DFT results

Task: estimate the PBEsol on r2SCAN+rVV10 geometries result for an M-phase (P21/c) ZrO2 (100) film with 2 layers of metal ions and vacuum on both sides (bare) (remark: not checked against measurements).
Answer: surface energy (mean of both faces) 1.47 J/m², relative energy ΔE referenced to monoclinic P21/c bulk 1271.3 meV per cation and absolute vacuum-level difference between the two surfaces 0.00 eV

Q: What does HSE06 on r2SCAN+rVV10 geometries give for a free-standing (100) slab of polar orthorhombic (Pca21) Hf0.5Zr0.5O2 with 2 cation layers (polar axis c, Hf and Zr in alternate planes, with 2 × (O replaced by 2 F) on each face per 26 Å² cell) (remark: not checked against measurements)?
A: The surface energy (mean of both faces, relative to the crystal and free HF and H2O at 0 K) is -1.09 J/m², the energy above the monoclinic bulk (space group P21/c), with HF and H2O referenced to the free molecules at 0 K is -803.9 meV per cation, the polymorph energy of the bulk from which the slab was cut, measured from the monoclinic (P21/c) bulk is 66.5 meV per cation and the vacuum level offset ΔE_vac (positive polar face minus negative polar face) is 0.05 eV.

Q: What does r2SCAN+rVV10 give for a free-standing (001) film of 5 cation layers cut from α-PbO2-type (Pbcn) TiO2 (indexed on a 4.5 × 5.5 × 4.9 Å cell, bare) (remark: not checked against measurements)?
A: The surface energy (mean of both faces) is 1.58 J/m² and the absolute vacuum-level difference between the two surfaces is 0.00 eV.

Q: What does r2SCAN+rVV10 give for a vacuum-separated HfO2 (100) slab containing 6 cation planes and constructed from the antipolar orthorhombic structure (space group Pbca) (indexed on a 10.0 × 5.2 × 5.0 Å cell, with 1 H2O taken up on each face per 26 Å² cell) (remark: this method missed its lab check)?
A: The surface energy (mean of both faces, relative to the crystal and free H2O at 0 K) is 1.07 J/m² and the energy of adsorption on the initially bare film, per H2O (negative when energetically favoured) is -2.132 eV.

Task: estimate the r2SCAN on r2SCAN+rVV10 geometries result for a free-standing (11-20) film of 6 cation layers cut from α (corundum, R-3c) Ga2O3 (indexed on a 5.0 × 5.0 × 13.4 Å cell, bare) (remark: not checked against measurements).
Answer: surface energy (mean of both faces) 1.63 J/m², energy relative to the bulk β (C2/m) phase 355.9 meV per cation, energy of the crystal that it was cut from relative to the bulk β (C2/m) phase 28.6 meV per cation and absolute vacuum-level difference between the two surfaces 0.00 eV

Task: estimate the r2SCAN+rVV10 result for a (110) slab in vacuum with 10 cation layers cleaved from bulk rock-salt MgO (space group Fm-3m) (2×2 cell, with 2 × (O replaced by NH) on each face per 50 Å² cell) (remark: not checked against measurements).
Answer: surface energy (mean of both faces, relative to the crystal and free NH3 and H2O at 0 K) 3.54 J/m², energy relative to the bulk rock salt (Fm-3m) phase and free NH3 and H2O at 0 K 547.9 meV per cation and energy of reaction of the bare film with NH3 to release H2O, per O replaced by NH (exothermic if negative) 1.295 eV

Q: What does LDA on rescaled PBEsol geometries give for the (112) surface of Cu (copper) [Fm-3m, No. 225] (unreconstructed, vicinal to (111)) (remark: not checked against measurements)?
A: The surface energy is 2.02 J/m².
Experimentally, Cu (Fm-3m) has a mean surface energy of 1.72 J/m² (solid at melting point).

Q: What does RPBE on rescaled PBEsol geometries give for the (335) surface of NiSi2 (nickel disilicide) (fluorite structure, unreconstructed, terrace ending in a whole Si-Ni-Si layer, vicinal to (111), third lowest-energy edge termination in PBEsol at midway chemical potentials, whose least coordinated atom is Ni with 4 neighbours, with 1 fewer Si atom per period than the crystal and its terraces would have) (remark: not checked against measurements)?
A: The surface energy (chemical potentials midway between the pure elements' limits) is 1.10 J/m².